Computed values

We ran LAK on r2SCAN geometries on a Zn atom (bonded to 4 O; 3.19 Å from the defect) at an O vacancy holding one H (charge -1; as H on metal; the missing O was bonded to 2 In and 2 Zn; nearest metals Zn at 1.8 Å, In at 2.3 Å, In at 2.4 Å, Zn at 2.7 Å and Zn at 3.6 Å) in indium zinc oxide (amorphous, 1 In per 5 Zn) (remark: such values missed their lab check; a learned potential made the glass; it may ionize in a larger cell; metals trap two of the electrons, and in HSE06 such forms are almost never as stable as charge +1) and found that its quadrupole coupling C_Q of ⁶⁷Zn is -18.3 MHz. When a Zn atom (bonded to 4 O; 2.63 Å from the defect) at an O vacancy holding two H (charge 0; as two H on metals; the missing O was bonded to 1 Ga and 3 Zn; nearest metals Zn at 1.7 Å, Zn at 2.0 Å, Ga at 2.3 Å, Zn at 2.9 Å and Ga at 3.2 Å) in In-Ga-Zn oxide (amorphous, 1:3:2 metal atomic ratio) is calculated with HSE06 on r2SCAN geometries (remark: such values missed their lab check; a learned potential made the glass), the quadrupole coupling C_Q of ⁶⁷Zn is 23.9 MHz. We ran LAK on r2SCAN geometries on a Zn atom (bonded to 3 O; to 4 O without the defect; 2.38 Å from the defect) at an O vacancy (charge 0; the missing O was bonded to 2 Ga and 1 Zn; nearest metals Ga at 1.5 Å, Ga at 1.6 Å, Zn at 2.4 Å, Zn at 3.1 Å and Ga at 3.2 Å) in gallium zinc oxide (amorphous, 2 Ga per 1 Zn) (remark: such values missed their lab check; a learned potential made the glass) and found that its quadrupole coupling C_Q of ⁶⁷Zn is 56.8 MHz. We ran HSE06 on r2SCAN geometries on a Zn atom (bonded to 4 O; 2.47 Å from the defect) at interstitial H (charge -1; as a hydroxyl; nearest metals Zn at 2.4 Å, Zn at 2.5 Å, Zn at 2.8 Å, Zn at 2.8 Å and Zn at 2.8 Å) in indium zinc oxide (amorphous, 1 In per 1 Zn) (remark: such values missed their lab check; a learned potential made the glass; it may ionize in a larger cell; metals trap two of the electrons, and in HSE06 such forms are almost never as stable as charge +1) and found that its quadrupole coupling C_Q of ⁶⁷Zn is 25.0 MHz. When a Zn atom (bonded to 4 O; 3.55 Å from the defect) at interstitial H (charge -1; as H on metal; nearest metals In at 1.9 Å, In at 2.0 Å, In at 3.0 Å, Zn at 3.5 Å and Zn at 3.6 Å) in amorphous In-Ga-Zn oxide (In:Ga:Zn = 2:1:3) is calculated with HSE06 on r2SCAN geometries (remark: such values missed their lab check; a learned potential made the glass; usually not the lowest form at this charge; includes a lasting rearrangement of the glass), the quadrupole coupling C_Q of ⁶⁷Zn is -19.8 MHz. We ran HSE06 on r2SCAN geometries on a Zn atom (bonded to 4 O; 2.98 Å from the defect) at interstitial H (charge -1; as H on metal; nearest metals Ga at 1.6 Å, Ga at 2.4 Å, Zn at 3.0 Å, Zn at 3.2 Å and Zn at 3.3 Å) in gallium zinc oxide (amorphous, 1 Ga per 2 Zn) (remark: such values missed their lab check; a learned potential made the glass; usually not the lowest form at this charge; includes a lasting rearrangement of the glass) and found that its quadrupole coupling C_Q of ⁶⁷Zn is 16.2 MHz. When a Zn atom (bonded to 3 O and 1 H; to 4 O without the defect; 1.67 Å from the defect) at an O vacancy holding one H (charge +1; as H on metal; the missing O was bonded to 1 Ga and 3 Zn; nearest metals Zn at 2.0 Å, Zn at 2.2 Å, Ga at 2.3 Å, Zn at 2.7 Å and Zn at 3.3 Å) in amorphous In-Ga-Zn oxide (In:Ga:Zn = 2:1:2) is calculated with DFT-r2SCAN (remark: such values missed their lab check; a learned potential made the glass), the quadrupole coupling C_Q of ⁶⁷Zn is -16.1 MHz and the field-gradient asymmetry η is 0.88. We ran LAK on r2SCAN geometries on a Zn atom (bonded to 4 O; 2.47 Å from the defect) at interstitial H (charge -1; as a hydroxyl; nearest metals Zn at 2.5 Å, Zn at 2.5 Å, Zn at 2.8 Å, Zn at 2.9 Å and Ga at 3.0 Å) in gallium zinc oxide (amorphous, 1 Ga per 5 Zn) (remark: such values missed their lab check; a learned potential made the glass; metals trap two of the electrons, and in HSE06 such forms are almost never as stable as charge +1; includes a lasting rearrangement of the glass) and found that its quadrupole coupling C_Q of ⁶⁷Zn is 15.2 MHz. We ran DFT-r2SCAN on a Zn atom (bonded to 4 O and 1 H; to 4 O without the defect; 1.70 Å from the defect) at an O vacancy holding one H (charge -1; as H on metal; the missing O was bonded to 4 Zn; nearest metals Zn at 1.6 Å, Zn at 1.6 Å, Zn at 1.8 Å, Zn at 2.1 Å and Zn at 3.3 Å) in indium zinc oxide (amorphous, 1 In per 2 Zn) (remark: such values missed their lab check; a learned potential made the glass; it may ionize in a larger cell; metals trap two of the electrons, and in HSE06 such forms are almost never as stable as charge +1) and found that its quadrupole coupling C_Q of ⁶⁷Zn is 20.3 MHz and its field-gradient asymmetry η is 0.31. When a Zn atom (bonded to 4 O; 2.99 Å from the defect) at an O vacancy (charge 0; the missing O was bonded to 2 Ga and 1 Zn; nearest metals Zn at 1.5 Å, Ga at 1.6 Å, Ga at 2.5 Å, Zn at 3.0 Å and Ga at 3.3 Å) in gallium zinc oxide (amorphous, 1 Ga per 1 Zn) is calculated with DFT-r2SCAN (remark: such values missed their lab check; a learned potential made the glass), the quadrupole coupling C_Q of ⁶⁷Zn is 39.0 MHz and the field-gradient asymmetry η is 0.55. When a Zn atom (with a share of the trapped electrons; neighbours O at 1.88, 1.91 and 1.94 Å; nearest metal Zn at 2.80 Å; 2.42 Å from the defect) at an O vacancy (charge 0; the missing O was bonded to 2 In and 2 Zn; nearest metals Zn at 1.8 Å, In at 2.2 Å, In at 2.2 Å, Zn at 2.4 Å and Zn at 3.1 Å) in indium zinc oxide (amorphous, 1 In per 3 Zn) is calculated with HSE06 on r2SCAN geometries (remark: such values missed their lab check; a learned potential made the glass; it may ionize in a larger cell), the quadrupole coupling C_Q of ⁶⁷Zn is 46.2 MHz and the field-gradient asymmetry η is 0.50. We ran HSE06 on r2SCAN geometries on a Zn atom (bonded to 3 O and 1 H; to 4 O without the defect; 1.58 Å from the defect) at an O vacancy holding one H (charge -1; as H on metal; the missing O was bonded to 4 Zn; nearest metals Zn at 1.6 Å, Zn at 1.8 Å, Zn at 1.8 Å, Zn at 2.3 Å and Zn at 3.1 Å) in In-Ga-Zn oxide (amorphous, 1:3:6 metal atomic ratio) (remark: such values missed their lab check; a learned potential made the glass; metals trap two of the electrons, and in HSE06 such forms are almost never as stable as charge +1; the sign means little, as η is near 1) and found that its quadrupole coupling C_Q of ⁶⁷Zn is -9.9 MHz.